compound; system; method; remark; result
monoclinic hafnium(IV) oxide; O interstitial neighboring a substitutional S impurity at the O site; HSE06; S_O–O_i(0) has rearranged away from the named sites; spin magnetic moment in the 0 charge state 0 μ_B
monoclinic zirconium(IV) oxide; interstitial F atom neighboring a substitutional C impurity at the O site; HSE06; "C_O–F_i(0) can rearrange into a lower defect; the host may rearrange around C_O–F_i(0); C_O–F_i can rearrange into a lower defect"; spin magnetic moment in the 0 charge state 1 μ_B
alpha-aluminum(III) oxide; substitutional Zr impurity at the Al site neighboring a substitutional La impurity at the Al site; HSE06; some electrons of La_Al–Zr_Al(-2) may be the host's own; spin magnetic moment in the -2 charge state 1 μ_B